Cu2CdSiS2Se2 in Fmm2 / hybrid DFT (HSE06) / mean atomic volume: 21.0 A^3/atom
W3Pt in P2/m, no. 10 / DFT-PBEsol / mean atomic volume: 15.6 A^3/atom
BaY in P63/mmc / WC / mean atomic volume: 39.5 A^3/atom
SrMg4Sc in F-43m, +2.4% uniaxial strain along [110] / AM05 / mean atomic volume: 26.8 A^3/atom
Sr4InGa5Si2 in Imm2, no. 44 / PET-OMat-S (machine-learned potential) / mean atomic volume: 26.3 A^3/atom
Ag2ZnSiS2Te2 in Fmm2 / PET-OMAD-S (machine-learned potential) / mean atomic volume: 24.4 A^3/atom
InGa2AlAs4 in Amm2 / DFT (r2SCAN) / mean atomic volume: 24.2 A^3/atom
SnGe3Si6 in R3m, -1.2% biaxial strain in the (0001) plane / DFT-PBEsol / mean atomic volume: 21.7 A^3/atom